Calculated properties

| Crystal | System | Method | Remark | Elastic constant C44 [GPa] | Elastic constant C55 [GPa] | Elastic constant C66 [GPa] |
|---|---|---|---|---|---|---|
| polar orthorhombic (Pca21) Hf₀.₅Zr₀.₅O₂ with Sc on 6.25% of the cation sites and compensating vacancies on 1.56% of the O sites | (111) film with ε_xx = ε_yy = -1% in the film plane, one quasirandom Hf₁₅Zr₁₅Sc₂O₆₃ supercell, monodomain, index 1 for the long axis, index 3 for the polarization direction relative to fluorite | PBEsol | not checked against measurements | 82 | 86 | 120 |
| polar orthorhombic (Pca21) ZrO₂ with Mg on 3.12% of the cation sites and compensating vacancies on 1.56% of the O sites | (001) film with ε_xx = ε_yy = -3% in the film plane, one quasirandom Zr₃₁MgO₆₃ supercell, monodomain, index 1 for the long axis, index 3 for the polarization direction relative to fluorite | r²SCAN | not checked against measurements | 84 | 93 | 137 |
| polar orthorhombic (Pca21) HfO2 with Sr on 6.25% of the cation sites and compensating vacancies on 3.12% of the O sites | (001) film at +2% biaxial strain, one quasi-random Hf30Sr2O62 cell, single domain, axis 1 the long one and 3 along the polarization as counted from fluorite | LDA | not checked against measurements | 85 | 71 | 98 |
| Hf₀.₅Zr₀.₅O₂ in the polar orthorhombic phase (space group Pca2_1, No. 29) with uncompensated V_O on 3.12% of O sites | (111) film with ε_xx = ε_yy = 0% in the film plane, one quasirandom Hf₁₆Zr₁₆O₆₂ supercell, monodomain, index 1 for the long axis, index 3 for the polarization direction relative to fluorite | PBEsol | not checked against measurements | 86 | 89 | 127 |